[ωB97X-D3(BJ)] gaseous Mg(OH)(OtBu), name: (tert-butoxo)(hydroxo)magnesium: ZPVE = 3.763 eV
[ωB97X-D3(BJ)] gaseous AsH2(OiPr), name: isopropoxyarsine: ZPVE = 3.132 eV
[ωB97X-D3(BJ)] gaseous MgF(OH), name: fluoro(hydroxo)magnesium: ZPVE = 0.375 eV
[ωB97X-D3(BJ)] gaseous Hf(SiCl3)Cl3, name: trichloro(trichlorosilyl)hafnium: ZPVE = 0.263 eV, lowest harmonic wavenumber ν̃_min = 21 cm^-1, largest harmonic wavenumber = 584 cm^-1
[ωB97X-D3(BJ)] gaseous NbCl5(AsH3)⁻, doublet, anion of: (arsine)pentachloroniobium: ZPVE = 0.850 eV
[ωB97X-D3(BJ)] gaseous AlH3(NH3), name: amminetrihydridoaluminium: ZPVE = 1.613 eV, lowest harmonic wavenumber ν̃_min = 129 cm^-1, largest harmonic wavenumber = 3611 cm^-1
[ωB97X-D3(BJ)] gaseous BMe2Cl, name: chlorodimethylborane: ZPVE = 2.141 eV
[ωB97X-D3(BJ)] gaseous ScHCl2⁺, doublet, rearranged, cation of: dichlorohydridoscandium: ZPVE = 0.268 eV
[ωB97X-D3(BJ)] gaseous NiH2⁻, doublet, anion of: nickel dihydride: ZPVE = 0.272 eV
[ωB97X-D3(BJ)] gaseous CrO2Cl(NH2)⁺, doublet, cation of: amidochlorodioxochromium: ZPVE = 0.909 eV, lowest harmonic wavenumber ν̃_min = 113 cm^-1, largest harmonic wavenumber = 3542 cm^-1
[ωB97X-D3(BJ)] gaseous Ge(SiMe3)Cl3⁺, doublet, cation of: trichloro(trimethylsilyl)germane: ZPVE = 3.150 eV
[ωB97X-D3(BJ)] gaseous Mn(OH), name: hydroxomanganese: ZPVE = 0.303 eV
[ωB97X-D3(BJ)] gaseous MoCl(NMe2)⁻, sextet, anion of: chloro(dimethylamido)molybdenum (remark: a ground state's spin is unsure): ZPVE = 2.182 eV
[ωB97X-D3(BJ)] gaseous Ru(MeCp)(dmpd), name: (2,4-dimethylpentadienyl)(methylcyclopentadienyl)ruthenium: ZPVE = 7.523 eV
[ωB97X-D3(BJ)] gaseous Ti(NMe2)2(OH)⁻, singlet, anion of: bis(dimethylamido)(hydroxo)titanium (remark: a ground state's spin is unsure): ZPVE = 4.695 eV
[ωB97X-D3(BJ)] gaseous AlH(nBu), name: butylhydridoaluminium: ZPVE = 3.498 eV
[ωB97X-D3(BJ)] gaseous SiCl(OMe)⁻, doublet, anion of: chloro(methoxo)silicon: ZPVE = 1.166 eV, lowest harmonic wavenumber ν̃_min = 89 cm^-1, largest harmonic wavenumber = 3064 cm^-1
[ωB97X-D3(BJ)] gaseous CoCp(CO)2, name: dicarbonyl(cyclopentadienyl)cobalt: ZPVE = 2.797 eV
[ωB97X-D3(BJ)] gaseous InMeF2⁻, doublet, anion of: difluoro(methyl)indium: ZPVE = 1.018 eV, lowest harmonic wavenumber ν̃_min = 40 cm^-1, largest harmonic wavenumber = 3140 cm^-1
[ωB97X-D3(BJ)] gaseous Ir(PH3)⁻, triplet, anion of: (phosphine)iridium (remark: a ground state's spin is unsure): ZPVE = 0.715 eV, lowest harmonic wavenumber ν̃_min = 438 cm^-1, largest harmonic wavenumber = 2311 cm^-1
[ωB97X-D3(BJ)] gaseous SiF3Br, name: bromotrifluorosilane: ZPVE = 0.293 eV, lowest harmonic wavenumber ν̃_min = 193 cm^-1, largest harmonic wavenumber = 1004 cm^-1
[ωB97X-D3(BJ)] gaseous Mo(allyl)(CO)2, name: (allyl)dicarbonylmolybdenum (remark: a ground state's spin is unsure): ZPVE = 2.365 eV
[ωB97X-D3(BJ)] gaseous ZrH2, name: zirconium dihydride: ZPVE = 0.238 eV
[ωB97X-D3(BJ)] gaseous SiMe2Br, name: bromodimethylsilicon: ZPVE = 2.043 eV
[ωB97X-D3(BJ)] gaseous InMeEt, name: ethyl(methyl)indium: ZPVE = 2.697 eV
[ωB97X-D3(BJ)] gaseous SeBr⁺, triplet, cation of: selenium monobromide: ZPVE = 0.025 eV, vibrational frequency (harmonic) = 409 cm^-1
[ωB97X-D3(BJ)] gaseous MoF4(OH), name: tetrafluoro(hydroxo)molybdenum: ZPVE = 0.643 eV, lowest harmonic wavenumber ν̃_min = 124 cm^-1, largest harmonic wavenumber = 3764 cm^-1
[ωB97X-D3(BJ)] gaseous SiHFClBr⁻, doublet, anion of: bromochlorofluorosilane: ZPVE = 0.351 eV, lowest harmonic wavenumber ν̃_min = 118 cm^-1, largest harmonic wavenumber = 2158 cm^-1
[ωB97X-D3(BJ)] gaseous GeH2Br⁺, singlet, cation of: bromogermyl radical: ZPVE = 0.433 eV
[ωB97X-D3(BJ)] gaseous RhMe(CO)2⁺, doublet, cation of: dicarbonyl(methyl)rhodium: ZPVE = 1.436 eV
[ωB97X-D3(BJ)] gaseous SnMeEt⁺, doublet, cation of: ethyl(methyl)tin: ZPVE = 2.725 eV
[ωB97X-D3(BJ)] gaseous SnCl3(dmae)⁻, doublet, anion of: trichloro(2-dimethylaminoethoxo)tin: ZPVE = 4.038 eV